* gaseous NbF4(OtBu)⁻, doublet, anion of: (tert-butoxo)tetrafluoroniobium: ωB97X-D3(BJ) largest F–Nb–O bond angle 113 deg